compound  symmetry  case  theory  remark  result
wurtzite AlN  P63mc, #186  substitutional Zn impurity at the Al site adjacent to a substitutional Zn impurity at the Al site, charge +1, spin 3/2, about Cs symmetry, nucleus: N with 3 Al at 1.87 to 1.91 Å and 1 Zn at 1.98 Å, 3.26 Å from the atom with the most spin, mean of 2 alike  DD-PBE0 on HSE06 geometries  -  isotropic ¹⁴N hfcc 2.95 MHz; nitrogen-14 anisotropic hyperfine parameter (A∥ − a)/2 3.72 MHz; ¹⁴N nuclear quadrupole coupling constant 2.39 MHz; spin density integrated over the atom's Voronoi cell 0.246 electrons
α-GaN  -  substitutional S impurity at the N site adjacent to a Ga vacancy, charge +1, spin 3/2, about C3v symmetry, nucleus: N with 3 Ga at 1.93 to 1.94 Å, with the most spin, mean of 3 alike  PBEsol on HSE06 geometries  the ground state is unsure  isotropic ¹⁴N hfcc 8.43 MHz; nitrogen-14 anisotropic hyperfine parameter (A∥ − a)/2 10.6 MHz; ¹⁴N nuclear quadrupole coupling constant 2.96 MHz; spin density integrated over the atom's Voronoi cell 0.710 electrons
Si2N2O  Cmc21  P on Si's site next to P on Si's site, charge +1, spin 1/2, about C1 symmetry, nucleus: N with 1 P at 1.66 Å and 2 Si at 1.74 to 1.75 Å, 1.66 Å from the atom with the most spin  PBEsol on HSE06 geometries  this charge is never the stable one  isotropic ¹⁴N hfcc 30.3 MHz; nitrogen-14 anisotropic hyperfine parameter (A∥ − a)/2 5.60 MHz; ¹⁴N nuclear quadrupole coupling constant -2.59 MHz; spin density integrated over the atom's Voronoi cell 0.112 electrons
beta-Si3N4  -  substitutional Ag impurity at the Si site, charge -1, spin 1, about Cs symmetry, nucleus: N with 2 Si at 1.64 to 1.66 Å and 1 Ag at 2.02 Å, 2.02 Å from the atom with the most spin, mean of 2 alike  DD-PBE0 on HSE06 geometries  -  isotropic ¹⁴N hfcc 6.28 MHz; nitrogen-14 anisotropic hyperfine parameter (A∥ − a)/2 2.74 MHz; ¹⁴N nuclear quadrupole coupling constant -1.63 MHz; spin density integrated over the atom's Voronoi cell 0.169 electrons
hexagonal BN  -  N antisite on the B site adjacent to a N antisite on the B site, at the measured lattice, charge -1, spin 1/2, about C1 symmetry, nucleus: N with 1 N at 1.40 Å and 1 B at 1.41 Å, 2.21 Å from the atom with the most spin  r2SCAN on HSE06 geometries  a lower, rearranged state exists; in a test radical the isotropic part was over 25% off the all-electron value  isotropic ¹⁴N hfcc 52.6 MHz; nitrogen-14 anisotropic hyperfine parameter (A∥ − a)/2 12.7 MHz
bixbyite In2O3  -  substitutional N impurity at the O site adjacent to a substitutional Ti impurity at the In site, charge +1, spin 1/2, on the In site with 6 O at a mean 2.19 Å, about C1 symmetry, nucleus: N with 1 Ti at 2.02 Å and 3 In at 2.21 to 2.50 Å, part of the defect and with the most spin  PBEsol on HSE06 geometries  this charge is never the stable one  isotropic ¹⁴N hfcc 18.1 MHz; nitrogen-14 anisotropic hyperfine parameter (A∥ − a)/2 30.7 MHz; ¹⁴N nuclear quadrupole coupling constant 4.23 MHz; spin density integrated over the atom's Voronoi cell 0.705 electrons
cubic Y2O3  -  substitutional N impurity at the O site adjacent to a substitutional N impurity at the O site, charge +3, spin 1/2, about C1 symmetry, nucleus: N with 1 N at 1.18 Å and 3 Y at 2.42 to 2.78 Å, part of the defect, 1.18 Å from the atom with the most spin  HSE  -  isotropic ¹⁴N hfcc 7.81 MHz; nitrogen-14 anisotropic hyperfine parameter (A∥ − a)/2 23.6 MHz; ¹⁴N nuclear quadrupole coupling constant 5.13 MHz; η_EFG 0.08; spin density integrated over the atom's Voronoi cell 0.429 electrons; site-projected net spin of s character (PAW sphere) 0.007 electrons
monoclinic HfO2  P21/c  N on O's site next to Y on Hf's site, charge +3, spin 1/2, on the O site with 3 Hf at a mean 2.08 Å, about C1 symmetry, nucleus: N with 2 O at 1.34 to 1.36 Å, 2 Hf at 2.47 to 2.58 Å and 1 Y at 2.95 Å, part of the defect and with the most spin  HSE  -  isotropic ¹⁴N hfcc 43.0 MHz; nitrogen-14 anisotropic hyperfine parameter (A∥ − a)/2 41.2 MHz; ¹⁴N nuclear quadrupole coupling constant 4.94 MHz; η_EFG 0.41; spin density integrated over the atom's Voronoi cell 0.664 electrons; site-projected net spin of s character (PAW sphere) 0.023 electrons
MgO  Fm-3m  N on O's site next to Ti on Mg's site, charge +2, spin 1/2, about C2v symmetry, nucleus: N with 1 Ti at 2.00 Å and 5 Mg at 2.18 to 2.25 Å, part of the defect and with the most spin  DD-PBE0 on HSE06 geometries  -  isotropic ¹⁴N hfcc 13.8 MHz; nitrogen-14 anisotropic hyperfine parameter (A∥ − a)/2 35.1 MHz; ¹⁴N nuclear quadrupole coupling constant 6.37 MHz; spin density integrated over the atom's Voronoi cell 0.784 electrons
tetragonal GeO2  -  substitutional F impurity at the O site adjacent to a substitutional N impurity at the O site, charge +1, spin 1/2, about C2v symmetry, nucleus: N with 3 Ge at 1.89 to 1.97 Å, part of the defect and with the most spin  DD-PBE0 on HSE06 geometries  -  isotropic ¹⁴N hfcc 35.5 MHz; nitrogen-14 anisotropic hyperfine parameter (A∥ − a)/2 42.7 MHz; ¹⁴N nuclear quadrupole coupling constant 3.52 MHz; spin density integrated over the atom's Voronoi cell 0.895 electrons